## BAsH5Br (No. 36)
rev-vdW-DF2 results
lowest photon energy hν with α ≥ 10 μm⁻¹: 4.780 eV
reflectance at 589 nm: 9.875 %
RI at 589 nm: 1.917
imaginary refractive index (589 nm): 0.000
RI at 193 nm: 2.580
imaginary refractive index (193 nm): 0.881

## BaSrCdLaTe4 (No. 74), Imma site ordering, fraction of unlike pairs = 100%
DFT (r2SCAN) results
volume: 36.0 A^3/atom

## K2S5 (No. 12)
DFT (r2SCAN) results
first-shell ⟨d⟩ at the S site: 2.548 Å

## HfNi4Cd (No. 216)
SevenNet-l3i5 (machine-learned potential) results
formation enthalpy: -0.39 eV per atom

## Mg3MoN4 (Pmn21), -0.75% biaxial strain in the (010) plane
HSE06+BSE results
ground-state direct-exciton binding energy: 0.833 eV
optical gap (lowest bright exciton): 3.841 eV
589 nm refractive index with excitonic contributions included: 2.423

## Ga5P2AsSb2 (No. 119)
DFT (r2SCAN) results
a-axis length: 4.079 Å
unit-cell parameter c: 28.81 Å
density: 5.051 g cm⁻³
mean nearest-neighbour (NN) spacing: 2.476 Å
min. Sb–1NN distance: 2.593 Å
longest Sb–neighbour distance in the first coordination sphere: 2.600 Å

## Ir7Co (No. 225)
hybrid DFT (HSE06) results
net magnetization: 0.35 μB/atom

## Ba2BiTaO6 (R-3), +3.6% shear strain between [1-100] and [0001]
hybrid DFT (HSE06) results
mean nearest-neighbour (NN) spacing: 2.171 Å
min. Ba–1NN distance: 2.710 Å
longest Ba–neighbour distance in the first coordination sphere: 2.789 Å

## Fe2Ni2OsIr7 (No. 35)
PET-OMat-S (machine-learned potential) results
bulk modulus B: 261 GPa

## LuGa2Al4P7 (No. 44), at a pressure of 2 GPa
HLE17 results
calculated minimum direct energy gap: 2.142 eV

## Heusler MnCo2Si (Fm-3m), -2% biaxial strain in the (111) plane
PBEsol+SOC results
average DOS within approximately ±0.2 eV of the Fermi level: 0.303 states/eV per atom
highest spin magnetic moment among all atomic sites: 2.907 μB
maximum absolute site-resolved orbital moment m_orb: 0.026 μB
measured: unstrained MnCo2Si (L21, Fm-3m): ordered moment 3.6 μB (for Mn)

## Rh2Au4In7Sn (No. 6)
hybrid DFT (HSE06) results
formation enthalpy: -0.28 eV per atom